DD-RSH-CAM run on cubic SrTiO3 in Pm-3m, #221, Sr-site Rh (Rh(Sr)) finished: distance between Rh and its nearest neighbor O in the +3 charge state = 1.88 Å, Rh displacement from the ideal lattice site, charge state +3 = 1.00 Å, distance between Rh and its nearest neighbor O in the +2 charge state = 1.88 Å, Rh displacement from the ideal lattice site, charge state +2 = 1.06 Å, distance between Rh and its nearest neighbor O in the +1 charge state = 1.89 Å, Rh displacement from the ideal lattice site, charge state +1 = 1.05 Å